{"formula": "TiTaB2", "sg": "P4/mmm", "xc": "PBEsol", "crystal density [g cm⁻³]": 8.972, "mean nearest-neighbour (NN) spacing [angstrom]": 2.261, "a [angstrom]": 3.201, "unit cell dimension c [angstrom]": 4.523, "average distance from the B site to its 6 nearest neighbors [angstrom]": 2.263}
{"formula": "WC-type NV", "sg": "P-6m2", "xc": "PBEsol", "crystal density [g cm⁻³]": 6.468, "mean nearest-neighbour (NN) spacing [angstrom]": 2.041, "a [angstrom]": 2.710, "unit cell dimension c [angstrom]": 2.621, "average distance from the V site to its 6 nearest neighbors [angstrom]": 2.041, "experiment": "NV (cubic, Fm-3m): density = 6.11 g/cm³"}
{"formula": "cubic BZr", "xc": "PBEsol", "crystal density [g cm⁻³]": 5.889, "mean nearest-neighbour (NN) spacing [angstrom]": 2.432, "a [angstrom]": 4.864, "average distance from the B site to its 6 nearest neighbors [angstrom]": 2.432, "experiment": "density = 6.7 g/cm³ (NaCl type, from X-rays), a = 4.65 Å (face-centered cubic, X-ray diffraction)"}
{"formula": "LaPb2Sn", "sg": "P4/mmm", "xc": "PBEsol", "crystal density [g cm⁻³]": 9.876, "mean nearest-neighbour (NN) spacing [angstrom]": 3.418, "a [angstrom]": 4.835, "unit cell dimension c [angstrom]": 4.833, "average distance from Pb to its 12 nearest neighbors [angstrom]": 3.419, "average distance from Sn to its 12 nearest neighbors [angstrom]": 3.419}
{"formula": "AlB2-type TiB2", "sg": "P6/mmm", "xc": "PBEsol", "crystal density [g cm⁻³]": 4.589, "mean nearest-neighbour (NN) spacing [angstrom]": 1.949, "a [angstrom]": 3.019, "unit cell dimension c [angstrom]": 3.186, "average distance from the Ti site to its 12 nearest neighbors [angstrom]": 2.361, "experiment": "density = 4.5 g/cm³ (pore-free), a = 3.032, c = 3.222 Å (hexagonal)"}
{"formula": "TaWN", "sg": "P4/nmm", "xc": "PBEsol", "crystal density [g cm⁻³]": 17.06, "mean nearest-neighbour (NN) spacing [angstrom]": 2.176, "a [angstrom]": 3.073, "unit cell dimension c [angstrom]": 7.805, "average W-site bond length (first coordination sphere) [angstrom]": 2.166}
{"formula": "CsF4H2K", "sg": "I422", "xc": "r2SCAN", "crystal density [g cm⁻³]": 3.211, "mean nearest-neighbour (NN) spacing [angstrom]": 1.593, "a [angstrom]": 5.924, "unit cell dimension c [angstrom]": 7.370, "average distance from K to its 8 nearest neighbors [angstrom]": 2.948, "average distance from Cs to its 8 nearest neighbors [angstrom]": 2.948}
{"formula": "Al2Hf3MoN2", "sg": "P3m1", "xc": "PBEsol", "crystal density [g cm⁻³]": 10.03, "mean nearest-neighbour (NN) spacing [angstrom]": 2.344, "a [angstrom]": 3.135, "unit cell dimension c [angstrom]": 13.88, "average distance from the Hf site to its 3 nearest neighbors [angstrom]": 2.209}